formula, symmetry, system, method, remark, net spin moment of the cell [μB], largest spin moment on one atom [μB]
Ca2Ta2O7, Fd-3m, "Ag substituting for Ca, 1 in 8", r²SCAN+rVV10, -, 1, 0.406
CuCrS2, #160, "neutral Cr vacancy defect, calculated in a cell of 28 atoms", PBEsol, "doubtful: the moment doesn't fit the electron count, so bands are partly filled on this k-mesh", 15.15, 2.631
RbInW2O8, P-3m1, "P substituting for O (1-fold site), 4.17% P", PBEsol, -, 1, 0.402
FeSi-type RuSi, -, "Se replacing Ru, 1/16 substitution", r2SCAN, -, 2, 0.223